Simulation summary

Crystal	Case	Functional	Remark	Vertical emission energy for radiative electron capture at charge state +5 [eV]
monoclinic hafnium dioxide	C atom occupying an O lattice site (C_O), O site with 3 Hf ligands, mean bond length 2.08 Å, net spin moment 1 μB when the charge is +5 and 0 μB when it is +4	r²SCAN	it has rearranged away from the named sites; one charge is never the lowest (negative U); such energies were too low in their lab check	1.12